DFT results

compound  space group  case  experiment  theory  remark  result
D019 Ti3Ga  P63/mmc  -1.5% uniaxial strain along [11-20]  -  DFT-r2SCAN  -  average strain perpendicular to the loading direction 0.475 %
ordered Mg0.5Cd0.5F2  No. 65  ε_biax = -1.5% in the (010) plane  -  DFT-PBEsol  without LO-TO splitting  top zone-centre optical mode 509 cm⁻¹
InS  No. 140  uniaxial strain ∥ [110]: +1.5%  -  DFT-r2SCAN  -  average strain perpendicular to the loading direction -0.397 %
HfNb3CN3  No. 38  -  -  PET-OMat-S (machine-learned potential)  -  E_form -1.09 eV/atom
TaNbO5  No. 6  -  -  DFT-PBEsol  -  E_form -2.82 eV/atom
BiTeCl  -  atomically thin sheet, uniaxially strained by +1.6% along a shortest lattice vector, transverse dimensions unchanged  -  HSE06+D3(BJ)  doubtful  E_vac − E_VBM 6.40 eV
WP  P63/mmc  at 10 GPa  WP (MnP-type, Pnma) at ambient pressure: density = 12.3 g/cm³  DFT-PBE  -  density 12.68 g/cm³; ⟨dNN⟩ 2.439 Å; closest interatomic contact involving tungsten 2.439 Å
ZrTiSiGe  No. 6  uniaxial strain ∥ [010]: -0.8%  -  DFT-PBEsol  -  d_max from Ti to its first coordination shell 2.913 Å; average strain perpendicular to the loading direction 0.252 %
TaNbV2O10  No. 6  -  -  r²SCAN+D3(BJ)-ATM  -  hole effective mass (harmonic mean over directions) 2.394 m₀
ScV2N2Br  No. 187  -  -  PET-OMat-S (machine-learned potential)  -  shear modulus (VRH average) 90.81 GPa; E_VRH 216.3 GPa; elastic tensor component C11 241.9 GPa; elastic tensor component C12 27.68 GPa; elastic tensor component C13 42.07 GPa; elastic tensor component C33 366.4 GPa
In2GaAlN4  No. 6  -  -  PET-OMat-S (machine-learned potential)  -  atomic volume 13.6 A^3/atom
WV3Se2Te6  No. 156  -  -  revPBE  doubtful: it includes the strain energy of another functional's geometry  E_form -0.27 eV/atom
TiTa2Si6  No. 21  uniaxial strain ∥ [100]: -0.8%  -  PW91  -  calculated Eg 0.00 eV
α-GeTe  R3m  +0.8% biaxial strain in the (11-20) plane  unstrained GeTe (R3m): optical gap = 0.8 eV (crystalline, approximate absorption edge, probably Burstein-shifted above the true gap)  HSE06@PBE  -  calculated Eg 0.60 eV
InBNP  No. 156  -  -  PET-OMat-S (machine-learned potential)  doubtful: it includes the strain energy of another functional's geometry  E_form 0.23 eV/atom
ordered In0.75Ga0.25P  No. 215  -  -  DFT-PBE  -  ν_VRH 0.267; empirical Vickers hardness estimate 5.262 GPa; longitudinal sound speed in the polycrystalline material 4.946 km/s; transverse sound velocity vt of the polycrystalline aggregate 2.790 km/s; Debye temperature (elastic) 316.2 K